Calculated properties

- (11-20)-oriented CaLa2P surface in No. 166, 8.0 Å film: HISS+SOC density of states N(E) averaged over approximately EF ± 0.2 eV 0.838 states/eV per atom
- TiRu3RhAl3 in No. 99: r2SCAN-L (remark: doubtful) density of states N(E) averaged over approximately EF ± 0.2 eV 0.582 states/eV per atom
- CaNiRuGe2 in I-4m2, (100) surface, 8.0 Å film: vdW-DF3-opt2 density of states N(E) averaged over approximately EF ± 0.2 eV 0.519 states/eV per atom
- Hf3Fe2Cu in P4/mmm: r2SCAN+rVV10 density of states N(E) averaged over approximately EF ± 0.2 eV 0.429 states/eV per atom
- (010)-oriented Ti3V2C5 surface in No. 12, 4.2 Å film: r²SCAN density of states N(E) averaged over approximately EF ± 0.2 eV 0.447 states/eV per atom
- ScZrRuIr in No. 216: HSE density of states N(E) averaged over approximately EF ± 0.2 eV 0.172 states/eV per atom
- PdNi5 in P-3m1, (10-10) surface, 8.8 Å film: r2SCAN+rVV10 density of states N(E) averaged over approximately EF ± 0.2 eV 0.954 states/eV per atom, near-EF spin polarization -69.10 %, largest local spin magnetic moment μ_spin 1.015 μB
- Cu5Al2Si in No. 139: r²SCAN density of states N(E) averaged over approximately EF ± 0.2 eV 0.270 states/eV per atom
- VNiGa in P-6m2, (11-20) surface, 6.1 Å film: r²SCAN density of states N(E) averaged over approximately EF ± 0.2 eV 1.235 states/eV per atom
- Zr2Zn2GaAl in No. 187: r2SCAN-L density of states N(E) averaged over approximately EF ± 0.2 eV 0.373 states/eV per atom
- (0001)-oriented Fe2Ir3 surface in No. 166, 10.6 Å film: r²SCAN density of states N(E) averaged over approximately EF ± 0.2 eV 1.114 states/eV per atom, near-EF spin polarization -19.05 %, largest local spin magnetic moment μ_spin 3.261 μB
- (11-20)-oriented Sr2MgZn surface in No. 160, 9.5 Å film: WC density of states N(E) averaged over approximately EF ± 0.2 eV 0.841 states/eV per atom